First-principles data

With PET-OMat-S (machine-learned potential), we obtain for RhNi3Al4 intermetallic (P4/mmm) a lowest zone-centre optic mode frequency (negative when imaginary) of 126.2 cm^-1.